Computed values

NiCoSi4 in No. 166, Cu_Ni, substitution level 1/4
functional: PBEsol
lattice constant a: 3.783 Å
lattice constant c: 18.57 Å
mean distance from the doped site to its 8 nearest neighbours: 2.382 Å
change in volume per atom: 1.081 %

ScYO3 in No. 2
functional: r²SCAN
lattice constant a: 3.771 Å
lattice constant b: 5.832 Å
lattice constant c: 5.876 Å

PtCs2Cl6 in No. 225
functional: PBE
lattice constant a: 10.60 Å
experiment: a = 10.2 Å (K2PtCl6 type)

PbSb2O3S3 in Cm, Ge substituting for Sb, 1 in 6
functional: r²SCAN
lattice constant a: 5.823 Å
lattice constant b: 9.809 Å
lattice constant c: 5.998 Å
mean distance from the doped site to its 3 nearest neighbours: 1.848 Å
change in volume per atom: -0.287 %

Ga3Zr in No. 12
functional: PBE
lattice constant a: 5.643 Å
lattice constant b: 5.643 Å
lattice constant c: 9.229 Å

AlTi3Co4 in No. 229, Ge_Al, substitution level 1/4
functional: PBEsol
lattice constant a: 5.819 Å
mean distance from the doped site to its 8 nearest neighbours: 2.503 Å
change in volume per atom: 0.082 %

Sn2GeSi5 in No. 38
functional: r²SCAN
lattice constant a: 4.046 Å
lattice constant b: 8.140 Å
lattice constant c: 11.53 Å

ZrHf3N4 in No. 139, C_N (next to 5 Hf and 1 Zr), with 6.25% carbon
functional: PBE
lattice constant a: 4.555 Å
lattice constant c: 9.129 Å
mean distance from the doped site to its 6 nearest neighbours: 2.259 Å
change in volume per atom: 0.502 %

ZnCdTe2 in No. 156, Al_Zn (site 3 of 3), substitution level 1/9
functional: r²SCAN
lattice constant a: 4.497 Å
lattice constant c: 22.05 Å
mean distance from the doped site to its 4 nearest neighbours: 2.726 Å
change in volume per atom: 1.041 %

Hf2SnS6, sheet
functional: PBEsol
lattice constant a: 3.604 Å
lattice constant b: 18.88 Å
mean distance to the nearest neighbour: 2.508 Å
height between the outermost atoms: 3.120 Å
mean distance from S to its 3 nearest neighbours: 2.547 Å

Al2MgS4 in No. 62, Hg_Al (4-fold site), substitution level 1/8
functional: PBEsol
lattice constant a: 12.55 Å
lattice constant b: 7.101 Å
lattice constant c: 6.009 Å
mean distance from the doped site to its 4 nearest neighbours: 2.491 Å
change in volume per atom: 0.955 %

Nb2CN in No. 6, B_C (site 1 of 4), with 12.5% boron
functional: r²SCAN
lattice constant a: 6.304 Å
lattice constant b: 3.154 Å
lattice constant c: 8.945 Å
mean distance from the doped site to its 6 nearest neighbours: 2.257 Å
change in volume per atom: 0.529 %

PtSSe in C2/m, Br substituting for S, 1 in 12
functional: PBE+D3(BJ)
lattice constant a: 11.61 Å
lattice constant b: 3.682 Å
lattice constant c: 6.361 Å
mean distance from the doped site to its 3 nearest neighbours: 2.629 Å
change in volume per atom: 1.312 %

Hf4CN in Cmmm
functional: PBE
lattice constant a: 7.610 Å
lattice constant b: 7.625 Å
lattice constant c: 3.308 Å
density: 12.80 g/cm³
mean distance to the nearest neighbour: 2.256 Å
shortest distance between two atoms: 2.255 Å

Pb2RbPBr2 in No. 187, Se_Br, with 25% selenium
functional: r²SCAN
lattice constant a: 4.253 Å
lattice constant c: 12.34 Å
mean distance from the doped site to its 6 nearest neighbours: 3.202 Å
change in volume per atom: -1.289 %

rock salt NiO
functional: PBE
remark: not the ground state
lattice constant a: 4.213 Å
density: 6.636 g/cm³
mean distance to the nearest neighbour: 2.106 Å
shortest distance between two atoms: 2.106 Å
experiment: a = 4.177 Å (298 K), density 6.67 g/cm³ (slightly nickel-deficient)